Calculated properties

formula  space group  system  measured  theory  remark  result
TaIrGe  F-43m  +2.4% biaxial strain in the (110) plane  -  r2SCAN  -  density 13.45 g/cm³; nearest-neighbor distance averaged over all atoms 2.594 Å; shortest Ta nearest-neighbour distance 2.593 Å; maximum first-shell bond length around tantalum 2.638 Å; strain perpendicular to the (110) plane -2.179 %
chalcopyrite CuInSe₂  I4̄2d  -  band gap 0.99 eV (chalcopyrite)  HSE06  -  computed VBM–CBM gap 0.85 eV
Ge₂Sb₂S₂Te₃  R3m  -  -  rVV10  doubtful: two programs disagree under rVV10  directionally averaged hole effective mass (harmonic mean) 0.460 mₑ
Sc2C  I41/amd  on the lattice of Sc2O  -  PBEsol  -  phonon-limited basal-plane resistivity at 300 K 38.70 μΩ-cm; c-axis ρe-ph at 300 K 62.14 μΩ-cm; electron-phonon coupling constant λ 0.330; electron mean free path at 300 K 4.282 nm
BaYAgSSe2  Cmcm  -  -  PBEsol  without LO-TO splitting  top zone-centre optical mode 258 cm-1
NbTi₃Sb₂P₂  P3m1  +3% [0001] uniaxial strain  -  r2SCAN  -  lowest ω_opt(Γ) (< 0 if imaginary) 93.31 cm-1
YCuS2  P-421m  -  -  optB88-vdW  -  electron effective mass 0.37 mₑ
MgZn₂SSe₂  I4̄m2  ε_biax = +1% in the (100) plane  -  N12-SX  -  computed Eg^dir 3.085 eV
Sc₃Ni₂Pt  P3̄m1  -  -  PET-OMAD-S (machine-learned potential)  -  cell volume per atom 16.0 Å3/atom
WPt₂Ni  I4̄m2  -  -  r²SCAN+SOC  -  mean density of states in a window of roughly ±0.2 eV centred on EF 0.614 states/eV per atom; average vF 4.035 10⁵ m/s
ordered K₀.₅Na₀.₅NbO₃  Pm  (001) in-plane biaxial strain of -2.25%, no out-of-plane cell relaxation  -  HSE06  -  computed VBM–CBM gap 3.40 eV
Hf₂Nb₃Pt  R3̄m  -  -  HSE06  -  mean density of states in a window of roughly ±0.2 eV centred on EF 0.543 states/eV per atom; G_Hill 72.33 GPa; Hill-averaged Young's modulus 190.8 GPa; elastic stiffness constant C11 258.8 GPa; elastic stiffness constant C12 115.1 GPa; elastic stiffness constant C13 134.6 GPa
Ca₂MgY₃Te₃Se₃  Cm  -  -  LDA  doubtful: it includes the strain energy of another functional's geometry  formation energy -1.58 eV per atom
NiGe  P4/nmm  ε_biax = -3% in the (110) plane  -  r2SCAN  -  computed VBM–CBM gap 0.00 eV
Y₃InO  Pm3̄m  in the Y₃AlO lattice  -  SG4  -  mean density of states in a window of roughly ±0.2 eV centred on EF 0.528 states/eV per atom
ReTe₂  P6̄m2  -  -  HSE06  doubtful: it includes the strain energy of another functional's geometry  formation energy 0.15 eV per atom